Computed values

## LaYMg6 in No. 123
hybrid DFT (HSE06) results
N(E) within ~0.4 eV of EF: 0.407 states/eV per atom
G_Hill: 27.03 GPa
E_Hill: 66.07 GPa
c11: 85.33 GPa
c12: 3.51 GPa
c13: 30.48 GPa

## CoNiCu2 in No. 156, neutral vacancy on the Co sublattice (VCo), cell size N_atoms = 36
DFT (r2SCAN) results
N(E) within ~0.4 eV of EF: 0.697 states/eV per atom
spin polarization around the Fermi energy: -59.33 %
net spin magnetic moment per cell: 21.21 μ_B
highest spin magnetic moment among all atomic sites: 2.029 μ_B

## Zr4CoNiPt2 in Pm
DFT (r2SCAN) results
N(E) within ~0.4 eV of EF: 0.734 states/eV per atom
G_Hill: 42.25 GPa
E_Hill: 116.5 GPa
mixing enthalpy with respect to Pmc21 Zr2CoPt and Pmc21 Zr2NiPt: -4.834 meV atom⁻¹
Voigt-Reuss-Hill Poisson ratio ν_VRH: 0.380
longitudinal acoustic velocity (polycrystalline average): 4.627 km/s

## B19 TiPd in Pmma, Co substituting for Pd, 25% Co
DFT (PBEsol) results
N(E) within ~0.4 eV of EF: 1.132 states/eV per atom

## Hf2TiRu in No. 123
DFT (r2SCAN) results
N(E) within ~0.4 eV of EF: 1.053 states/eV per atom

## PdAl in P213, Cd substituting for Al, 1 in 16
hybrid DFT (HSE06) results
N(E) within ~0.4 eV of EF: 0.262 states/eV per atom

## Cr2GaSe4 in No. 227, neutral vacancy on the Ga sublattice (VGa), cell size N_atoms = 28
DFT (PBEsol) results
N(E) within ~0.4 eV of EF: 0.211 states/eV per atom
spin polarization around the Fermi energy: 35.96 %
net spin magnetic moment per cell: 24.15 μ_B
highest spin magnetic moment among all atomic sites: 2.914 μ_B

## Ir2PbGe in No. 26
DFT-LDA results
N(E) within ~0.4 eV of EF: 0.526 states/eV per atom

## Nb2Cr3Si in No. 194, substitutional Al on the Si site (AlSi), site fraction 1/6
DFT (r2SCAN) results
N(E) within ~0.4 eV of EF: 0.531 states/eV per atom

## Zr3TiWSi3 in No. 188
DFT (PBEsol) results
N(E) within ~0.4 eV of EF: 0.605 states/eV per atom

## Ag9AuSn4 in P1, far pair
r2SCAN-L results
N(E) within ~0.4 eV of EF: 0.312 states/eV per atom

## Mn6SiGeC2 in No. 121
hybrid DFT (HSE06) results
remark: doubtful
N(E) within ~0.4 eV of EF: 0.325 states/eV per atom
spin polarization around the Fermi energy: -41.82 %
highest spin magnetic moment among all atomic sites: 3.805 μ_B
mixing enthalpy with respect to I4/mcm Mn3GeC and I4/mcm Mn3SiC: -72.16 meV atom⁻¹

## Mg3Y3PtCuAl in No. 143
HSEsol results
N(E) within ~0.4 eV of EF: 0.585 states/eV per atom

## WCo2Ni in No. 123
rev-vdW-DF2 results
remark: doubtful: the average over energy may be far from the value at the Fermi level itself, and can even change the other way
N(E) within ~0.4 eV of EF: 0.842 states/eV per atom

## Nb4Se7S in No. 156
HSE12 results
N(E) within ~0.4 eV of EF: 0.424 states/eV per atom

## Cu2MnGaSe4 in No. 121, substitutional Zn on the Ga site (ZnGa), site fraction 1/4
DFT (r2SCAN) results
N(E) within ~0.4 eV of EF: 0.367 states/eV per atom
spin polarization around the Fermi energy: 65.05 %
net spin magnetic moment per cell: 15 μ_B
highest spin magnetic moment among all atomic sites: 4.095 μ_B

## TiTaPtAl3 in No. 38
DFT-LDA results
N(E) within ~0.4 eV of EF: 0.495 states/eV per atom

## TaW3S5Se3 in P3m1, neutral W vacancy (site 3 of 3), 36-atom cell
r2SCAN+rVV10+SOC results
N(E) within ~0.4 eV of EF: 0.331 states/eV per atom

## L21 ScAu2Al
mBEEF results
N(E) within ~0.4 eV of EF: 0.389 states/eV per atom

## Ti8C4N3O in No. 166
OFR2 results
N(E) within ~0.4 eV of EF: 0.339 states/eV per atom

## Ti5MoZn4 in No. 123, neutral Mo-on-Ti antisite defect (MoTi) (site 3 of 3), cell size N_atoms = 40
DFT (r2SCAN) results
N(E) within ~0.4 eV of EF: 0.723 states/eV per atom

## Hf5Te8 in C2/m, neutral Hf vacancy (site 3 of 3), 26-atom cell
DFT (PBEsol) results
N(E) within ~0.4 eV of EF: 0.380 states/eV per atom

## HfOsP in No. 157, substitutional Se on the P site (SeP) (next to 6 Hf and 3 Os), site fraction 1/9
SCAN+rVV10 results
N(E) within ~0.4 eV of EF: 0.409 states/eV per atom

## Ga2NAs in No. 160
DFT-LDA results
remark: doubtful
N(E) within ~0.4 eV of EF: 0.124 states/eV per atom

## URhAl in P-62m
DFT-LDA results
N(E) within ~0.4 eV of EF: 1.841 states/eV per atom
spin polarization around the Fermi energy: 47.20 %
highest spin magnetic moment among all atomic sites: 1.424 μ_B
measured: ordered moment = 0.94 μB (ZrNiAl type, for U, polarized neutron diffraction)

## V2MoAl in Ama2
BEEF-vdW results
N(E) within ~0.4 eV of EF: 1.196 states/eV per atom

## Sr6AgIn in No. 12, neutral interstitial H atom (H_i), cell size N_atoms = 32
DFT (PBEsol) results
N(E) within ~0.4 eV of EF: 0.937 states/eV per atom

## BaScO3 in No. 221
TM results
N(E) within ~0.4 eV of EF: 1.010 states/eV per atom

## V13Pd3 in No. 38, neutral Pd-on-vanadium antisite defect (Pd_V) (site 2 of 7), cell size N_atoms = 32
HISS results
N(E) within ~0.4 eV of EF: 0.633 states/eV per atom

## Pt4GaSi in P4/mmm
HISS results
N(E) within ~0.4 eV of EF: 0.128 states/eV per atom

## V2Co2Zn in P4/mbm, neutral Co vacancy, 30-atom cell
hybrid DFT (HSE06) results
N(E) within ~0.4 eV of EF: 0.427 states/eV per atom

## SnGe4Si in No. 1, substitutional Pb on the Sn site (PbSn) (next to 2 Ge and 2 Si), site fraction 1/4
hybrid DFT (HSE06) results
N(E) within ~0.4 eV of EF: 0.019 states/eV per atom